Calculated properties

| Crystal | Symmetry | Case | Functional | Remark | Static k value | experimental value |
|---|---|---|---|---|---|---|
| cubic strontium chloride | - | starting from the CaF2 prototype | PBEsol | - | 7.8 | static permittivity = 9.2 (fluorite, 298 K) |
| antifluorite lithium sulfide | - | - | PBEsol | - | 7.5 | - |
| cesium iodide | Fm$\bar{3}$m, no. 225 | - | PBEsol | - | 5.5 | CsI (Pm-3m): static permittivity = 6.31 |
| ordered Ge$_{0.25}$Si$_{0.75}$O$_2$ | C2/m, no. 12 | (100) biaxial strain, ε = +2% | r2SCAN | - | 11.9 | - |
| sodium nitrite | Imm2, no. 44 | -0.8% [001] uniaxial strain | PBEsol | - | 5.0 | unstrained NaNO2 (Imm2): static permittivity = 8 (single crystal, 300 K, largest value) |
| Cd2ZnS2Se | P3m1 | +1.2% uniaxial strain along [11-20] | PBE | doubtful | 10.7 | - |
| Mg$_4$HfN$_4$ | P$\bar{4}$3m, no. 215 | - | PBE | - | 11.0 | - |
| LaAgO$_2$ | P6$_3$/mmc, no. 194 | at 20 GPa | BLYP | - | 9.6 | - |
| ordered Mg$_{0.5}$Zn$_{0.5}$O | R$\bar{3}$m, no. 166 | -1% [0001] uniaxial strain | PBEsol | - | 15.9 | - |
| GaAl$_4$P$_4$As | R3m, no. 160 | at 2 GPa | PBEsol | - | 11.0 | - |
| phenacite-type germanium nitride | - | - | PBEsol | - | 10.2 | Ge3N4 (phase not stated): static permittivity = 6.5 (film) |
| rhombohedral potassium niobate | - | - | PBEsol | - | 45.9 | KNbO3 (Amm2): static permittivity = 700 (293 K, approximate value) |
| SnSSe | P63mc | - | PBE+D3(BJ) | doubtful | 18.2 | - |
| Al$_2$CS | R3m, no. 160 | - | PBE | - | 11.2 | - |
| fluorite-type silica | Fm$\bar{3}$m, no. 225 | - | PBEsol | - | 35.1 | SiO2 (amorphous, fused quartz): static permittivity = 3.9 (at 1 MHz) |
| SrMgH$_4$ | Cmc2$_1$, no. 36 | - | PBE | - | 13.2 | - |